Computed values

Crystal & Symmetry & System & Method & Remark & Result \\
\hline
CoNiCuSi & F-43m & - & DFT (r2SCAN) & doubtful & largest local spin magnetic moment μ$_{spin}$ 1.137 μB \\
Pd$_6$Au$_5$Zn & Immm & Pt$_\text{Au}$ (site 2 of 3), 6.67% Pt substitution & DFT (PBEsol) & - & cell parameter a 3.999 Å; unit cell dimension b 7.703 Å; length of lattice vector c 11.98 Å; average distance from the impurity site to the 12 nearest atoms 2.792 Å; lattice volume change on a per-atom basis -0.517 % \\
IrNi3CuAl5 & P4mm & neutral Al-on-Ni antisite (next to 8 Al), 40-atom cell & OFR2 & - & electronic DOS in a window of about ±0.4 eV centered on the Fermi energy 0.287 states/eV per atom \\
Ba$_2$YO$_3$F & P4/nmm & - & hybrid DFT (HSE06) & - & atomic volume 18.6 Å3/atom \\